DFT results

* CoRhZrTe6 (P-31c): r²SCAN+rVV10 volume 27.0 Å³/atom
* RbAgMoS4 (I-4): r²SCAN+rVV10 shear modulus 10.2 GPa, Young's modulus 26.4 GPa
* Na$_2$CuO$_2$ (Immm): r²SCAN+U largest atomic moment 0.63 μB, magnetisation 0.00 T, lead of parallel spins over the best other order -7.4 meV per magnetic atom
* FeSiAsTe (P1): r²SCAN bulk modulus 24 GPa
* LiAg$_2$VO$_4$ (I4/mmm): r²SCAN formation energy -1.54 eV/atom
* Co3RhBi4 (P-3m1): r²SCAN+rVV10 shear modulus 43 GPa, Young's modulus 111 GPa
* CoHf$_2$Se$_6$ (P$\bar{3}$m1): r²SCAN+rVV10 density 7.21 g/cm³, energy above competing phases 38 meV/atom, cohesive energy 4.96 eV/atom, states at Fermi level 0.06 per eV per atom
* Ti$_2$Cr$_2$GaC$_3$ (P6$_3$/mmc): GGA-PBEsol formation energy -0.56 eV/atom
* Co$_2$Ni$_3$In (P$\bar{3}$m1): r²SCAN density 8.90 g/cm³, energy above competing phases 67 meV/atom, cohesive energy 4.32 eV/atom, states at Fermi level 0.71 per eV per atom
* ZnMnF4 (I41md): r²SCAN+U formation energy -2.77 eV/atom
* Y3MnO6 (R-3): r²SCAN+U magnetic moment 0.40 μB/atom
* La$_{12}$Cu$_5$Si$_3$BSe$_{12}$S$_{16}$ (P1): rev-vdW-DF2 volume 23.0 Å³/atom
* Nb2VO7 (P4/mmm): r²SCAN+U+rVV10 formation energy -2.62 eV/atom
* SrMn$_3$O$_4$ (Cm): r²SCAN+U formation energy -2.22 eV/atom
* LiZnAs (P4/nmm): r²SCAN volume 17.4 Å³/atom
* Li3In3Sn5 (P-42m), (101) surface: r²SCAN+rVV10 surface energy 0.65 J/m2